First-principles data

Ga1 Ni1 V4 (100) surface (Cmmm, orthorhombic), 3.9 Å film by DFT-LDA -> density of states within about 0.2 eV of the Fermi level 1.349 states/eV per atom
Au1 Cu1 Si2 Y1 (I4̄m2, tetragonal) by r2SCAN+SOC -> density of states within about 0.2 eV of the Fermi level 0.202 states/eV per atom